With r²SCAN, we obtain for a dilute Mn impurity in hexagonal Ni2Ta9S6 in No. 189 (remark: it replaces Ni; with a chemical potential of -0.58 eV for the replaced atom) a solution energy relative to the elemental solute of 0.28 eV.